First-principles data

Task: estimate the DFT (PBEsol) result for the (001) surface of SrCa3Rh in P-1 (14.1 Å film).
Answer: work function 2.63 eV